Simulation summary

WF6 on an a-SiO2 surface with an OH density of 4.1 nm⁻², undissociated, 0.69 molecules/nm²
functional: RPA+rSE@PBEsol//r²SCAN+rVV10
remark: not checked against measurements; one small patch, and a learned potential made the glass; the surface is metastable, as it has a lower form; at best metastable, as a reacted form is lower in r2SCAN+rVV10
adsorption energy (negative if bound): -0.54 eV

amorphous In2O3 (a-In2O3), In atom (bonded to 4 O; to 5 O without the defect; 2.48 Å from the defect) at an O vacancy (charge 0; the missing O was bonded to 3 In; nearest metals In at 1.8 Å, In at 1.8 Å, In at 2.5 Å, In at 3.4 Å and In at 3.7 Å)
functional: LAK on r²SCAN geometries
remark: such values missed their lab check, which had only other elements; a learned potential made the glass
quadrupole coupling C_Q of ¹¹⁵In: 338 MHz

a-In-Ga-O (cation ratio In:Ga = 3:1), O atom (bonded to 2 In and 1 Ga at 1.80 to 2.34 Å), melt-quench model no. 3, without defects
functional: r²SCAN with semicore states
remark: such values missed their lab check; a learned potential made the glass
quadrupole coupling C_Q of ¹⁷O: 5.96 MHz

gaseous MoOCl(OEt), name: chloro(ethoxo)oxomolybdenum
functional: ωB97M-V//ωB97X-D3(BJ)
remark: the singlet is spin-contaminated, so the true gap may differ much
electronic energy of the singlet relative to the triplet: 0.18 eV

a-InGaZnO (In:Ga:Zn = 1:4:1), Ga atom (bonded to 4 O; 3.24 Å from the defect) at interstitial H (charge -1; as H on metal; nearest metals Ga at 1.6 Å, Ga at 1.7 Å, Ga at 2.9 Å, Ga at 3.1 Å and Ga at 3.2 Å)
functional: LAK on r²SCAN geometries
remark: such values missed their lab check; a learned potential made the glass; usually not the lowest form at this charge
quadrupole coupling C_Q of ⁷¹Ga: 19.4 MHz

one Sr atom on free-standing graphene with a single C vacancy whose 3 rim atoms are replaced by N
functional: rev-vdW-DF2 on r²SCAN+rVV10 geometries
remark: the same calculation in r2SCAN+rVV10 missed its lab check
binding energy (at its deepest site, against the free atom, positive if bound): 4.44 eV
energy relative to the free atom (at the transition state for passing through): 2.18 eV
energy relative to an adatom on the pristine sheet (at its deepest site): -3.51 eV
energy relative to an adatom on the pristine sheet (at the transition state for passing through): 3.12 eV

the gas-phase dissociative electron attachment e⁻ + Si(OMe)2(OiPr) → Si(OMe)(OiPr) + OCH3⁻
functional: PBE0-D3(BJ)//ωB97X-D3(BJ)
remark: not checked against measurements
thermochemical threshold energy at 0 K: 1.39 eV

a vacancy of S in free-standing monolayer MoS2 (2H) under 4% biaxial tension
functional: r²SCAN+rVV10
remark: not checked against measurements
formation energy when neutral (from α-S): 3.45 eV
formation energy when neutral (Mo-rich): 2.14 eV
formation energy when neutral (S-rich): 3.45 eV